Computed values

formula  symmetry  measured  method  result
NaCl-type magnesium selenide  -  -  PBE  V/N 20.9 Å^3/atom
BaMnSbF  P4/nmm  -  PBE  net spin moment 0.00 Bohr magnetons per atom
Tl2CrBr4  P4/mmm  -  r²SCAN  net spin moment 0.00 Bohr magnetons per atom
NaAs  No. 14  NaAs (P212121): formation enthalpy -96.2 kJ/mol (single crystal, 298.15 K)  r²SCAN  formation energy per atom -0.52 eV per atom
thallium(III) oxyfluoride (TlOF)  No. 15  -  r²SCAN  net spin moment 0.00 Bohr magnetons per atom
dilithium metasilicate (Li₂SiO₃)  No. 12  -  r²SCAN  shear modulus 117.7 GPa; Young's modulus 280 GPa
Li₅Sn  No. 63  -  PBE  formation energy per atom -0.30 eV per atom
Lu₂YHfN₄  No. 123  -  r²SCAN  net spin moment 0.00 Bohr magnetons per atom